First-principles data

formula	symmetry	system	functional	result
YNbO3	P21	no spin	r2SCAN+rVV10	computed least direct gap 1.65 eV
tetragonal Zn2TeS	I-42d, no. 122	-	r2SCANh	static dielectric constant 9.6
SrSn3O4	P-62c	-	r2SCAN with the gap of HSE06, with independent particles	highest principal long-wave refractive index 2.41; energy of the single oscillator that stands for its dispersion 5.1 eV
SrTa3O6	Immm	-	r²SCAN	shear modulus 111 GPa; Young's modulus 279 GPa
tetragonal Ti8O5N3F8	P4/mmm, no. 123	-	GGA-PBEsol	volume 10.6 Å³ per atom
tetragonal FeCo9	P4/m, no. 83	-	r²SCAN	formation energy -0.01 eV per atom
Ti5CN4	I4/m	-	r²SCAN	resistivity at 300 K of a square wire 8 nm wide in r2SCAN 20.5 μΩ cm
(010) orthorhombic In4AsP3 surface	Pmn21, no. 31	-	r2SCAN+rVV10	ionization potential 5.24 eV